DFT results

* IrF2 adsorbed on Ir(111): rev-vdW-DF2 (remark: this method missed its lab check) formation energy (against Ir(s), HF(g) and H2(g)) 1.28 eV
* O vacancy near the amorphous Al2O3/amorphous InGa3Zn2O8 interface, 4.0 Å from interface 2 in a-Al2O3, coordinated by 3 Al, E_F at the a-InGa3Zn2O8 VBM, chemical potential referenced to O2 molecules: r2SCAN (remark: one site in one model; not checked against measurements) formation energy (charge +1) 4.29 eV, formation energy (charge 0) 6.32 eV
* Hf(HCl)(NH2)Cl2 adsorbed on Hf/N-terminated HfN(100): optB88-vdW//rev-vdW-DF2 (remark: the same calculation in rev-vdW-DF2 missed its lab check; the program warned about an electronic state) formation energy (against Hf(s), HCl(g), NH3(g) and H2(g)) -6.63 eV
* SiClOC(CH3)(CHC(CH3)(O)) adsorbed on Sc/Si-terminated ScSi(010) (axes c < a < b): rev-vdW-DF2 (remark: this method missed its lab check; the program warned about an electronic state) formation energy (against CH4(g), H2O(g), SiH4(g), HCl(g) and H2(g)) 0.67 eV
* F on O's site in amorphous In-Zn oxide (In:Zn = 1:3), at an O site originally bonded to Zn at 1.97 Å, Zn at 1.99 Å, Zn at 2.06 Å, In at 2.22 Å, Fermi level at the conduction band minimum, against ½F2 and ½O2: HSE06 (relaxed in HSE06) (remark: a learned potential made the glass; not checked against measurements; one site in one model) formation energy (charge +1) -1.00 eV, formation energy (charge -1) 2.58 eV
* NH2 on acac-precovered Rh(111) (1.9 acac/nm²), 1.57 nm² cell, acac: acetylacetonate: r2SCAN+rVV10//rev-vdW-DF2 (remark: the same calculation in rev-vdW-DF2 missed its lab check on clean surfaces; the slab's lower magnetic state isn't used) formation energy (against NH3(g) and H2(g)) -0.61 eV
* cyclo[CH(Si)CHCHCHCH] adsorbed on Mo/Si-terminated tetragonal MoSi2(110): r2SCAN+rVV10//rev-vdW-DF2 (remark: the same calculation in rev-vdW-DF2 missed its lab check) formation energy (against SiH4(g), CH4(g) and H2(g)) 5.43 eV
* CH2C(C)CHC adsorbed on Ru(0001): optB88-vdW//rev-vdW-DF2 (remark: the same calculation in rev-vdW-DF2 missed its lab check) formation energy (against CH4(g) and H2(g)) 4.49 eV
* N_O defect in a-In-Ga-Zn-O with a cation ratio of In:Ga:Zn = 1:3:2, O site originally coordinated by two Ga (1.82, 1.88 Å) and one Zn (1.94 Å), Fermi level at the CBM, referenced to ½N2 and ½O2: HSE06 (remark: a learned potential made the glass; not checked against measurements, and a related check on crystals missed; a single hole may be bound too weakly; one site in one model) formation energy (charge 0) 4.66 eV
* BF* on W(110): r2SCAN+rVV10//rev-vdW-DF2 (remark: the same calculation in rev-vdW-DF2 missed its lab check) formation energy (against BH3(g), HF(g) and H2(g)) -3.00 eV
* O vacancy near the amorphous HfO2/amorphous Al2O3 interface, 4.2 Å from interface 2 in a-Al2O3, coordinated by 3 Al, E_F at the a-HfO2 VBM, chemical potential referenced to O2 molecules: r2SCAN (remark: one site in one model; not checked against measurements) formation energy (charge +1) 4.17 eV, formation energy (charge 0) 6.52 eV
* N on O's site in amorphous In-Ga-Zn oxide (In:Ga:Zn = 1:2:1), at an O site originally bonded to Ga at 1.82 Å, Ga at 1.85 Å, Ga at 2.09 Å, Fermi level at the conduction band minimum, against ½N2 and ½O2: r2SCAN (remark: a learned potential made the glass; not checked against measurements, and a related check on crystals missed; one site in one model) formation energy (charge -1) 3.65 eV
* fluorine-on-oxygen substitutional defect in In2O3 (amorphous), O site with original O–In bond lengths of 2.05, 2.11, 2.20 and 2.23 Å, E_F at the CBM, referenced to ½F2 and ½O2: HISS (remark: a learned potential made the glass; not checked against measurements; one site in one model) formation energy (charge +1) -1.16 eV
* silicon adatom on the (111) surface of copper: r2SCAN+rVV10//rev-vdW-DF2 (remark: the same calculation in rev-vdW-DF2 missed its lab check) formation energy (against SiH4(g) and H2(g)) 0.35 eV
* interstitial H near SiO2 on the (0001) and (000-1) faces of 4H-SiC, 2.0 Å into the amorphous SiO2 from interface 2, the C face, (000-1), of 4H-SiC against SiO2, bonded to 1 O at charge +1, bonded to 1 C at charge -1, Fermi level at the VBM of 4H-SiC, against H2 molecules: r2SCAN (remark: one site in one model; the H stays a proton, with its electrons on the stack's own atoms; not checked against measurements) formation energy (charge 0) 0.50 eV
* SiH2CH3 adsorbed on the Si-terminated HfSi(210) surface (b < c < a): optB88-vdW//rev-vdW-DF2 (remark: the same calculation in rev-vdW-DF2 missed its lab check) formation energy (against CH4(g), SiH4(g) and H2(g)) -0.79 eV